crystal	symmetry	system	method	E$_{vac}$ − E$_{F}$ [eV]
Ag$_{4}$Cu$_{3}$F$_{10}$	I4/mmm	(102) face, terminated by CuF$_{2}$ over AgF, AgF, CuF$_{2}$ and AgF	r²SCAN	5.51
W$_{2}$NiP$_{3}$	C2/m	(20$\bar{1}$) face, terminated by P over W	r²SCAN	5.18
LaZnIn$_{5}$	P4/mmm	(100) face, terminated by LaZnIn$_{2}$ over 3 In	r²SCAN	3.57
La4NiSi3	Pmm2	(011) surface, ending in 2 La over NiSi	r²SCAN	2.39
Zr$_{3}$TiO	Pm$\bar{3}$m	(111) face, terminated by half a plane of O over Zr$_{3}$Ti	r²SCAN	4.23
V$_{3}$SiC	Pnma	(001) face, terminated by Si over V	r²SCAN	4.49
Dy$_{2}$Mo$_{3}$Si$_{4}$	P2$_{1}$/c	(001) face, terminated by Dy over 2 Si	r²SCAN	3.44
Sc$_{5}$SiS$_{5}$	C2/m	(001) face, terminated by half a plane of S over ScS	r²SCAN	4.27
TbAsSe	Pnma	(010) surface, ending in TbAsSe over TbAsSe	r²SCAN	4.78
Bi2Ge3Te6	R3m	(01-18) surface, ending in Te over Bi, Te, Bi, Te, Ge and Te	r2SCAN+rVV10	4.51
Hf$_{3}$B$_{4}$	Immm	(011) face, terminated by Hf over Hf and B	r²SCAN	3.67
Ti2GeSi3	C2221	(001) surface, ending in TiGeSi over TiSi2	r²SCAN	3.70
YRu$_{2}$Si$_{2}$	I4/mmm	(001) face, terminated by half a plane of Y over Si	r²SCAN	2.39
CeCo4B4-type YRh$_{4}$B$_{4}$	-	(001) face, terminated by Y over Rh$_{2}$B$_{2}$	r²SCAN	2.52
DyAuAl	Pnma	(100) surface, ending in Dy over Al	r²SCAN	2.63
Zr$_{3}$Te$_{4}$	C2/m	(20$\bar{1}$) face, terminated by Te over Te and Zr	r2SCAN+rVV10	4.10